Computed values

DFT (PBEsol) predicts that F diffusion in bulk Ir (remark: the same calculation in r2SCAN missed its lab check) has a substitutional F energy relative to the most stable F site there of 0.00 eV, an energy of the F_Ir–V_Ir pair relative to the most stable F state there of 0.64 eV and an energy difference between interstitial F and the most stable state of F there of 2.54 eV.